Computed values

BeCrO$_7$P$_2$ (space group P2$_1$, monoclinic) (temperature: 600) was studied in HSE06, where its four-phonon scattering fraction for heat-carrying phonons at 600 K (BTE, HSE06) equals 37.9 % and its phonon mean free path at which the normalized cumulative κ$_L$ reaches 0.5 (BTE with HSE06, T = 600 K) equals 13.5 nm.
O$_3$SiV (space group R$\bar{3}$, rhombohedral) (temperature: 600) was studied in HSE06, where its four-phonon scattering fraction for heat-carrying phonons at 600 K (BTE, HSE06) equals 3.6 % and its phonon mean free path at which the normalized cumulative κ$_L$ reaches 0.5 (BTE with HSE06, T = 600 K) equals 26.8 nm.
Within HSE06, Cr2SiO5 (space group P-1) (temperature: 600) is found to have a four-phonon scattering fraction for heat-carrying phonons at 600 K (BTE, HSE06) of 3.7 % and a phonon mean free path at which the normalized cumulative κ$_L$ reaches 0.5 (BTE with HSE06, T = 600 K) of 64.0 nm.